First-principles data

Formula & Method & Remark & Result \\
\hline
fcc Al (111)/β-Lu$_2$Si$_2$O$_7$ (010) stack, fit 3 & r2SCAN+rVV10 with HSE06 band edges & this method failed a lab check: a barrier's change between two metals on one substrate & Schottky barrier to the conduction band 1.60 eV; Schottky barrier to the valence band 5.12 eV \\
D0a TaNi$_3$ (100)/monoclinic AlWO$_4$ (20$\bar{1}$) stack & r2SCAN+rVV10 with HSE06 band edges & this method failed a lab check: a barrier's change between two metals on one substrate & Schottky barrier to the conduction band 0.337 eV; Schottky barrier to the valence band 1.99 eV \\
orthorhombic Pd$_3$Te$_2$ (010)/tetragonal Sr$_3$Ti$_2$O$_7$ (001) stack & r2SCAN+rVV10 with HSE06 band edges & this method failed a lab check: a barrier's change between two metals on one substrate & Schottky barrier to the conduction band 1.12 eV; Schottky barrier to the valence band 2.33 eV \\
orthorhombic ZrSi (001)/cubic Sc$_4$C$_3$ (110) stack, fit 2 & r2SCAN+rVV10 with HSE06 band edges & this method failed a lab check: a barrier's change between two metals on one substrate & Schottky barrier to the conduction band 0.440 eV; Schottky barrier to the valence band 0.529 eV \\
Mo(110) on HfO2(001) (tetragonal zirconia structure) & r2SCAN+rVV10 with HSE06 band edges & - & Schottky barrier to the conduction band 2.04 eV \\
tetragonal Pd$_4$S (001)/trigonal Ge$_2$Sb$_2$Te$_5$ (0001) stack & r2SCAN+rVV10 with HSE06 band edges & this method failed a lab check: a barrier's change between two metals on one substrate & Schottky barrier to the conduction band 0.0908 eV; Schottky barrier to the valence band 0.242 eV \\
tetragonal InBi (001)/cubic SrS (100) stack & r2SCAN+rVV10 with HSE06 band edges & this method failed a lab check: a barrier's change between two metals on one substrate & Schottky barrier to the conduction band 2.15 eV; Schottky barrier to the valence band 1.26 eV \\
tetragonal V$_3$B$_2$ (201)/tetragonal AgInS$_2$ (110) stack & r2SCAN+rVV10 with HSE06 band edges & this method failed a lab check: a barrier's change between two metals on one substrate & Schottky barrier to the conduction band 0.267 eV; Schottky barrier to the valence band 1.19 eV \\